Q: What does r²SCAN molecular dynamics give for one impact of a neutral 50 eV Ar atom on bare Si(100), with buckled dimers (p(2×2)) (incident at 75° from the normal, on a line that passes 0.90 Å from Si at the top and 1.96 Å from Si 0.7 Å below the top, slab at 0 K, depths below the host's highest atom, negative above it) (remark: one trajectory, not a mean)?
A: The potential energy change ΔV at 573.3 fs along the trajectory is 2.55 eV.